- bare Mo(110), C atom (in C6H18N3Ti; bonded to 3 H and N; C-N 1.46 Å; one of 5 alike) of the adsorbed product of the step Ti(NMe2)4 → Ti(NMe2)3* + NMe2*, coverage 0.89 per nm²: r²SCAN+rVV10 (remark: the product may have lower forms) length of the shortest carbon–hydrogen bond 1.09 Å, longest C–H bond 1.10 Å, Δz above the uppermost heavy atom of the adsorbate-free surface 3.1 Å
- pristine surface of amorphous InGaZnO₄, C atom (bonded to 3 H and N; C-N 1.47 Å) of intact adsorbed Sn(NMe2)4, coverage = 0.86/nm2: r²SCAN+rVV10 (remark: one small patch, and a learned potential made the glass) length of the shortest carbon–hydrogen bond 1.09 Å, longest C–H bond 1.10 Å, Δz above the uppermost heavy atom of the adsorbate-free surface 0.9 Å
- am-SiO₂ with a surface OH concentration of 4.1 per nm², C atom (in a molecule with no bond to the surface; bonded to 3 H and N; one of 10 alike) of intact adsorbed Ta(NMe2)5, coverage = 0.69/nm2: r²SCAN+rVV10 (remark: one small patch, and a learned potential made the glass; the surface is metastable, as it has a lower form; at best metastable, as a reacted form is lower) length of the shortest carbon–hydrogen bond 1.09 Å, longest C–H bond 1.10 Å, C–N bond length 1.45 Å, Δz above the uppermost heavy atom of the adsorbate-free surface 3.1 Å
- adsorbate-free Ru (0001) facet, C atom (in CH3; bonded to 3 H, and to 3 Ru of the surface) of reacted Pt(MeCp)Me3 (split into C2H6Pt (on Ru), C6H7 (on Ru) and CH3 (on Ru)), coverage = 0.99/nm2: r²SCAN+rVV10 (remark: other products may be lower) length of the shortest carbon–hydrogen bond 1.11 Å, longest C–H bond 1.12 Å, shortest C–Ru bond length to the surface 2.26 Å, distance from C to the farthest surface Ru atom bonded to it 2.34 Å, Δz above the uppermost heavy atom of the adsorbate-free surface 1.7 Å
- hydroxylated α-Al₂O₃(0001) surface with 15.3 bridging OH groups per nm², C atom (in C2H6AlO3; bonded to 3 H and Al) of the adsorbed product of the step O-AlMe2* + O3 → O-AlMe(OOOMe)* (earlier: AlMe3 monomer binds at O-H and loses Me as CH4), coverage = 0.73/nm2: r²SCAN+rVV10 (remark: the product may have lower forms) length of the shortest carbon–hydrogen bond 1.09 Å, longest C–H bond 1.10 Å, C–Al bond length 1.96 Å, Δz above the uppermost heavy atom of the adsorbate-free surface 2.7 Å
- bare Si(100) in the p(2×2) buckled-dimer reconstruction, C atom (bonded to 2 H, C and Ga; C-C 1.52 Å, C-Ga 2.04 Å) of intact adsorbed GaEt3, coverage = 0.85/nm2: r²SCAN+rVV10 (remark: at best metastable, as a reacted form is lower) length of the shortest carbon–hydrogen bond 1.10 Å, longest C–H bond 1.13 Å, Δz above the uppermost heavy atom of the adsorbate-free surface 2.0 Å